At the r2SCAN+rVV10 level, the reaction C4H7O2* + H* → C3H8 + CO2* at a full inhibitor layer of butanoic acid (bound by nPrCOOH + OH* → C4H7O2* + H2O; 5.0 per nm²) on amorphous HfO2 with 6.7 OH per nm² (1.19 nm² cell) (remark: this method missed its lab check on layers' densities and losses; one patch of a glass that a learned potential made) shows an activation barrier of 3.01 eV.

According to rev-vdW-DF2//r2SCAN+rVV10, the reaction O-H* + O-BCl2* → (O)2BCl* + HCl (later ligand exchange; following O-H* + BCl3 → O-BCl2* + HCl; the grafted B is bonded to one O and one OH of the surface) on non-crystalline SiO2 with 4.1 surface OH per nm² (1.45 nm² cell) (remark: r2SCAN+rVV10 missed its lab check on barriers; one patch of a glass that a learned potential made) has an activation barrier of 0.51 eV and a reverse barrier (from the adsorbed products) of 0.87 eV.

At the RPBE//r2SCAN+rVV10 level, the reaction GeCl2(g) → GeCl2* (addition to dangling bonds; the Ge atom bridges the two sites) at the two atoms of one dimer (bare Si and bare Si) on otherwise H-passivated Si(001)-2×1 surface (2.36 nm² cell) (remark: r2SCAN+rVV10 missed its lab check on barriers; a barrierless path may exist; a lower path may exist) shows an activation barrier (from the adsorbed state) of 1.23 eV, a transition-state energy (relative to the separated reactants) of -0.25 eV and a reverse barrier of 0.69 eV.

According to RPBE//r2SCAN+rVV10, the reaction SiH3Cl(g) → SiH3* + Cl* (dissociative adsorption) at two neighbouring top atoms (bare C and bare C) on 4H-SiC(000-1), otherwise H-terminated (0.98 nm² cell) (remark: r2SCAN+rVV10 missed its lab check on barriers; a spin crossing wasn't calculated; its electronic state is in doubt) has an activation barrier (from the adsorbed state) of 0.77 eV, a transition-state energy (relative to the separated reactants) of 0.97 eV, a reverse barrier of 2.85 eV and an overall barrier (largest rise from any state to a later one) of 0.97 eV.

According to HSE06-D3(BJ)//r2SCAN+rVV10, the etch step (*N)2(*NH)Si(SH) + H2O(g) → (*N)2Si(OH)(SH)···*NH2 (H2O adding across the Si-N back bond (to *NH)) on β-phase Si3N4 (0001) surface functionalized with NH2 at 6.0 groups/nm² and NH at 6.0 groups/nm² (1.50 nm² cell) (remark: r2SCAN+rVV10 missed its lab check on barriers) has an activation barrier (from the adsorbed state) of 1.88 eV, a transition-state energy (relative to the separated reactants) of 1.48 eV and a reverse barrier of 0.68 eV.

At the rev-vdW-DF2//r2SCAN+rVV10 level, the reaction NH3(g) → NH2* + H* (dissociative adsorption; NH2 goes to the Si atom and H to the Ge atom) at neighbouring atoms of two dimers in one row (bare Si and bare Ge) on clean (001) surface of silicon with 2×1 periodicity (2.36 nm² cell) (remark: r2SCAN+rVV10 missed its lab check on barriers; a state with two lone dangling bonds may have a lower, spin-polarized form; the adsorbed state is at another site) shows an activation barrier (from the adsorbed state) of 1.09 eV.

At the r2SCAN+rVV10 level, the reaction butanal → butanal* (bound by its C and its O) on non-crystalline TiO2 with 4.1 surface OH groups per square nanometer (1.46 nm² cell) (remark: this method missed its lab check on barriers; one patch of a glass that a learned potential made) shows an activation barrier (from the adsorbed state) of 0.39 eV and a transition-state energy (relative to the separated reactants) of -0.84 eV.

According to rev-vdW-DF2//r2SCAN+rVV10, the reaction Hthd → C11H19O2* + H* (by C-H scission; Hthd = 2,2,6,6-tetramethyl-3,5-heptanedione (enol)) on bare Cu(111) surface (1.48 nm² cell) (remark: r2SCAN+rVV10 missed its lab check on barriers) has an activation barrier (from the adsorbed state) of 1.46 eV and a transition-state energy (relative to the separated reactants) of 0.77 eV.

At the HSE06-D3(BJ)//r2SCAN+rVV10 level, the reaction Mo(CO)6 → MoC6O6* (in which its C bonds to the surface's O) on hydroxylated m-ZrO2(-111) with 4.5 bridging OH/nm² (1.33 nm² cell) (remark: r2SCAN+rVV10 missed its lab check on barriers) shows an activation barrier (from the adsorbed state) of 0.85 eV and a transition-state energy (relative to the separated reactants) of 0.02 eV.

At the ωB97M-V//r2SCAN+rVV10 level, the reaction O-H* + (O)2GaEt* → (O)3Ga* + C2H6 (later ligand exchange; following O-H* + GaEt3 → O-GaEt2* + C2H6 and then O-H* + O-GaEt2* → (O)2GaEt* + C2H6; the grafted Ga is bonded to two O and two OH of the surface) on hydroxylated β-Ga2O3(010), with 5.8 terminal OH and 5.8 bridging OH per nm² (1.37 nm² cell) (remark: r2SCAN+rVV10 missed its lab check on barriers) shows an activation barrier of 1.71 eV and a reverse barrier (from the adsorbed products) of 1.43 eV.

At the optB88-vdW//r2SCAN+rVV10 level, the reaction C3H9OSi* + H* → C3H10OSi at a full inhibitor layer of hexamethyldisilazane (bound by SiMe3(NHSiMe3) + H* → SiC3H9* + SiC3H11N; 2.7 per nm²) on non-crystalline Al2O3 with 7.2 surface OH groups per square nanometer (1.11 nm² cell) (remark: r2SCAN+rVV10 missed its lab check on layers' densities and losses; one patch of a glass that a learned potential made; the slab has a lower form) shows an activation barrier of 0.40 eV, a reaction energy (to the adsorbed products) of 0.22 eV, a reaction energy (to the separated products) of 1.41 eV and a desorption energy of the gaseous product of 1.19 eV.

At the HSE06-D3(BJ)//r2SCAN+rVV10 level, the reaction SiH4(g) → SiH3* + H* (dissociative adsorption; SiH3 goes to the Al atom and H to the N atom) at two top atoms that surface each other across a trough (bare Al and bare N) on bare AlN(10-10) surface (1.23 nm² cell) (remark: r2SCAN+rVV10 missed its lab check on barriers) shows an activation barrier (from the adsorbed state) of 0.56 eV, a transition-state energy (relative to the separated reactants) of -0.10 eV and a reverse barrier of 1.72 eV.

According to HSE06-D3(BJ)//r2SCAN+rVV10, the reaction O-H* + Ru(EtCp)(NC4H4) → O-Ru(NC4H4)* + EtCpH (Ru(EtCp)(NC4H4) = (ethylcyclopentadienyl)(pyrrolyl)ruthenium) on non-crystalline Ta2O5 with 4.7 surface OH groups per square nanometer (1.27 nm² cell) (remark: r2SCAN+rVV10 missed its lab check on barriers; one patch of a glass that a learned potential made; the slab has a lower form) has an activation barrier (from the adsorbed state) of 2.42 eV and a transition-state energy (relative to the separated reactants) of 0.25 eV.

At the rev-vdW-DF2 on r2SCAN+rVV10 geometries level, the reaction Si-O + H2O → Si-OH + H-O of one molecule with one Si-O bond in amorphous HfSiO4 (at one 1.61 Å bond picked as typical, with the attacked Si bonded to 4 O, and the leaving O to 1 Si and 2 Hf at angles of 96° and 159° to the bond) (remark: barely checked against measurements; a learned potential made the glass; other bonds change too; probably about 0.2 eV too low, to judge by coupled cluster on molecules; the search is unsure in glasses with a metal; includes the molecule's move from another atom, where it may react more easily; the attacked bond doesn't fully break) shows an activation barrier (from the molecule's lowest state beside the bond) of 0.98 eV.

At the rev-vdW-DF2//r2SCAN+rVV10 level, the reaction Si2H6(g) → SiH3* + SiH3* (dissociative adsorption) at the two atoms of one dimer (bare Si and bare Si) on otherwise H-covered Si(001)-2×1, with one As atom in the nearest like top site that isn't bonded to the site (no H on As, 2.36 nm² cell) (remark: r2SCAN+rVV10 missed its lab check on barriers) shows an activation barrier (from the adsorbed state) of 0.53 eV, a transition-state energy (relative to the separated reactants) of 0.08 eV, a reverse barrier of 2.59 eV and an overall barrier (largest rise from any state to a later one) of 0.53 eV.

According to r2SCAN on r2SCAN+rVV10 geometries, the reaction Si-N + H2O → Si-OH + H-N of one molecule with one Si-N bond in amorphous SiOCN (hydrogen content 11 at.%, cell composition Si40O40N18C10H14) (at the bond with the lowest transition state found) (remark: barely checked against measurements; the glass is a bond-switching model; probably about 0.2 eV too low, to judge by coupled cluster on molecules; the attacked bond doesn't fully break) has an activation barrier (from the molecule's lowest state beside the bond) of 0.80 eV.

At the RPBE//r2SCAN+rVV10 level, the reaction OctSH → C8H17S* + H* (by C-H scission; OctSH = 1-octanethiol) on bare Ru(0001) surface (1.57 nm² cell) (remark: r2SCAN+rVV10 missed its lab check on barriers; crowded by its periodic images) shows an activation barrier (from the adsorbed state) of 0.82 eV.